Calculated properties

## Nd3FeO6 [Cmc21]
r2SCAN results
bulk elastic modulus: 136 GPa

## InZr3N2 [P63/mmc], (0001) surface
RPA, on RPBE's structures results
RPA adsorption energy of CO: -3.13 eV

## Mn4Al3B2 [No. 65]
r2SCAN results
ρ_calc: 5.12 g/cc
energy above the convex hull of competing phases: 40 meV per atom
atomization energy per atom: 4.34 eV/atom
Fermi-level density of states: 0.35 per eV per atom

## tetragonal cerium niobate
r2SCAN results
elongation of the Wulff shape: 1
flatness of the Wulff construction: 1.27
largest {hkl} Wulff area fraction: 34.6 %
weighted surface energy of the Wulff shape: 0.98 J/m2
E_f of a 5 nm nanoparticle: -3.278 eV/atom
equilibrium crystal shape (ECS) sphericity Ψ: 0.95